DFT results

With MACE-MPA-0 (machine-learned potential), we obtain for YBa2Au3O6 [P4/mmm, tetragonal] (remark: without LO-TO splitting) a highest zone-center phonon frequency of 574 cm⁻¹.

Calculations on SnSSe [P63mc, hexagonal] (under biaxial strain of +3% in the (0001) plane, other dimensions fixed) with r2SCAN+D3(BJ) yield an energy relative to the unstrained cell of 19.48 meV/atom and a mean in-plane stress, positive in tension of 4.002 GPa.

With DFT-PBEsol, we obtain for Pb2ZnSnTe4 [R3m, rhombohedral] a volume of 30.0 Å³ per atom.

With PET-OMAD-S (machine-learned potential), we obtain for Ti5Nb4Ir [P4/mmm, tetragonal] (same cell size and shape as Ti5Mo4Ir) a bulk modulus of 179 GPa.